DFT results

1. ZnW₃N₅ (Cm): r2SCAN meta-GGA net spin moment 0.00 μB per atom
2. Cs2CaFeHf2F14 (Amm2): r²SCAN+U (remark: the magnetic order is undecided) net spin moment 0.20 μB per atom
3. Li2AgAsSe4 (I-4): r2SCAN meta-GGA net spin moment 0.00 μB per atom
4. Na₃Ba₂V₂Se₈ (P2): r2SCAN meta-GGA net spin moment 0.07 μB per atom
5. BaBOF₃ (Ama2): r2SCAN meta-GGA net spin moment 0.00 μB per atom
6. La2InGe2 (P4/mbm): DFT (PBEsol) net spin moment 0.00 μB per atom
7. AsCl7 (R3m): PBE+D3 net spin moment 0.00 μB per atom
8. Ti₃Bi (Pm-3n): r2SCAN meta-GGA net spin moment 0.66 μB per atom
9. Rb₂MgS₂ (Ibam): HSEsol net spin moment 0.00 μB per atom
10. WN₂ (Pmmn): r²SCAN+rVV10 net spin moment 0.00 μB per atom
11. EuPt₄B (P6/mmm): DFT (PBE) net spin moment 1.11 μB per atom
12. KVO2 (I-42d): DFT (PBE) net spin moment 0.50 μB per atom
13. Na2CuFe3O8 (P2): r2SCAN meta-GGA net spin moment 0.00 μB per atom
14. HfO₂ (Pbcn): DFT (PBE) net spin moment 0.00 μB per atom
15. Ac2ThO4Br2 (P-3m1): r²SCAN+rVV10 net spin moment 0.00 μB per atom
16. Sc₃Hf (Pm-3m): DFT (PBE) net spin moment 0.00 μB per atom
17. Ba₂LuUO₆ (Fm-3m): r²SCAN+U net spin moment 0.00 μB per atom
18. NaBaPtP (Pnma): DFT (PBE) net spin moment 0.00 μB per atom
19. Si₂O₃Br₂ (R3): r²SCAN+rVV10 net spin moment 0.00 μB per atom
20. Ca₂Be₄Ge₃B₆ (P4/mmm): DFT (PBE) net spin moment 0.00 μB per atom
21. SiH₄ (P2₁3): r²SCAN+D3 net spin moment 0.00 μB per atom
22. LiNi₅Si₂ (R-3m): r2SCAN meta-GGA net spin moment 0.00 μB per atom
23. LiNd₂RuO₆ (P2₁/c): r2SCAN meta-GGA (remark: 4f moments left out) net spin moment 0.00 μB per atom
24. Th₂(CN₂)N₂ (Fmmm): r²SCAN+rVV10 net spin moment 0.00 μB per atom